Q: What does DFT (r2SCAN) give for interstitial Ta in amorphous In2O3 (charge state +5, E_F at midgap, averaged over the lowest-energy site of each cell) (remark: not checked against measurements; a learned potential made the glass)?
A: The heat of solution relative to bulk Ta is -9.34 eV and the solution energy relative to a free tantalum atom is -17.26 eV.

Q: What does HSE06 ΔSCF on r2SCAN+rVV10 geometries give for a C atom (in C3H9OSi; bonded to 3 H and Si; one of 3 alike) of reacted SiMe3(OH) (split into C3H9OSi (on Zr) and H (on O)) on bare monoclinic ZrO2(-111) (coverage 0.75 per nm²) (remark: not checked against measurements; other products may be lower)?
A: The core-level C 1s binding-energy shift (relative to C bonded to 3 H and Si in gaseous SiMe3(OH)) is -0.69 eV.